YTaB₄ [P6/mmm, No. 191] was studied in r²SCAN, where its N(E) within ~0.2 eV of EF equals 0.145 states/eV per atom, its ħω_p (directional average) equals 4.668 eV, its in-plane Drude plasma frequency equals 5.063 eV, its c-axis Drude plasma frequency equals 3.754 eV, its mean ρ0 × λ over crystal directions equals 18.25 10⁻¹⁶ Ω m² and its basal-plane resistivity scaling figure of merit (ρ0λ) equals 15.59 10⁻¹⁶ Ω m².
MgAuZn₂ [I4/mmm, No. 139] was studied in GGA-PBEsol, where its N(E) within ~0.2 eV of EF equals 0.207 states/eV per atom, its average vF equals 10.55 10⁵ m/s, its arithmetic mean of the Voigt and Reuss shear moduli equals 35.35 GPa, its aggregate Young's modulus Y (VRH) equals 94.50 GPa, its single-crystal elastic constant C11 equals 138.6 GPa and its single-crystal elastic constant C12 equals 77.33 GPa.